Calculated properties

compound, space group, case, theory, remark, surface energy [J m-2], experiment
InGaN2, Pmc21, "(010) surface, 17.5 Å film", LDA, doubtful: it includes the strain energy of another functional's geometry, 1.69, -
(110) RhAl3 surface, P4/mmm, 8.1 Å thin film, LDA, doubtful: it includes the strain energy of another functional's geometry, 1.70, -
(001) PdNiSi2 surface, P21/m, 5.8 Å thin film, PBEsol, -, 1.90, -
HfGeO4, Cmmm, "(100) surface, 9.7 Å film", PBEsol, -, 1.12, -
(11-20) ordered CdS0.5Te0.5 surface, P3m1, 6.5 Å thin film, SevenNet-l3i5 (machine-learned potential), -, 0.19, -
(101) tetragonal Zr2Fe surface, -, 6.3 Å thin film, LDA, doubtful: it includes the strain energy of another functional's geometry, 2.10, -
(010) HfSnO4 surface, P21/m, 5.2 Å thin film, MACE-MPA-0 (machine-learned potential), -, 1.51, -
(110) LuAuSn surface, F-43m, 9.4 Å thin film, PET-OMAD-S (machine-learned potential), -, 1.23, -
TaP, I41md, "(110) surface, 7.0 Å film", PET-OMAD-S (machine-learned potential), -, 2.59, -
Pb3Sn2SSe4, R3m, "(11-20) surface, 8.5 Å film", LDA, doubtful: it includes the strain energy of another functional's geometry, 0.40, -
fluorite-type LuH2, Fm-3m, "(110) surface, 10.6 Å film", MACE-MPA-0 (machine-learned potential), -, 1.13, -
CsCl-type MgRh, Pm-3m, "(110) surface, 4.4 Å film", LDA, doubtful: it includes the strain energy of another functional's geometry, 1.71, -
(10-10) NbMo2 surface, P-3m1, 13.1 Å thin film, PET-MAD-S 1.6 (machine-learned potential), "doubtful: the cells may differ in a second way, such as a distortion that only some of them made, so their differences needn't come from the stated change", 2.13, -
(11-20) silver indium telluride surface, R3m, 7.0 Å thin film, PET-OMat-S (machine-learned potential), -, 0.20, -
(010) Y2Sc3AlN6 surface, C2/m, 4.9 Å thin film, r²SCAN, -, 2.78, -
(010) YZrPt2 surface, Amm2, 5.3 Å thin film, PW91, doubtful: it includes the strain energy of another functional's geometry, 1.59, -
(10-11) Ca2P surface, R-3m, 14.2 Å thin film, r²SCAN, doubtful: it includes the strain energy of another functional's geometry, 0.59, -
wurtzite AlN, P63mc, "(10-10) surface, 8.1 Å film", rVV10, doubtful: it includes the strain energy of another functional's geometry, 2.41, -
(100) HfW surface, Cmmm, 11.7 Å thin film, PBEsol, doubtful: it includes the strain energy of another functional's geometry, 2.47, -
(100) In3P2Sb surface, I-4m2, 4.3 Å thin film, PET-OMat-S (machine-learned potential), -, 0.37, -
stishovite (silica), -, "(100)-oriented surface, 10.6 Å thin film", PBE, -, 0.95, SiO2 (amorphous): mean surface energy 0.26 J/m² (siloxane (Si-O-Si) surface)
(010) tantalum pentoxide surface, Pmmn, 19.7 Å thin film, PBE, -, 0.60, -
(110) AlRhCo2 surface, Pmmm, 8.4 Å thin film, PBEsol, -, 1.87, -
Ru3Ga, I4/mmm, "(100) surface, 7.4 Å film", r2SCAN+rVV10, doubtful: it includes the strain energy of another functional's geometry, 2.84, -
(100) BiAlO3 surface, C2/m, 11.8 Å thin film, PW91, doubtful: it includes the strain energy of another functional's geometry, 0.22, -
BeGeAs2, R3m, "(11-20) surface, 5.7 Å film", PET-OMAD-S (machine-learned potential), -, 0.83, -
(110) ordered Cs0.25Rb0.75 surface, Fm-3m, 8.0 Å thin film, PET-OMAD-S (machine-learned potential), -, 0.04, -
theta-Al2O3, C2/m, "(100) surface, 5.8 Å film", rigid-ion Morse (force field), -, 1.70, Al2O3 (phase not stated): mean surface energy 0.905 J/m² (polycrystal)
(10-10) aluminum sulfide surface, R-3c, 3.5 Å thin film, LDA, -, 0.51, -
(11-20) LiGdSe2 surface, R-3m, 4.1 Å thin film, PBEsol, -, 0.66, -
CoAs2, P21/c, "(001) surface, 5.3 Å film", PET-OMat-S (machine-learned potential), -, 0.75, -
(100) ordered Hf0.5Zr0.5Si2 surface, Pmma, 3.7 Å thin film, PBE, -, 1.56, -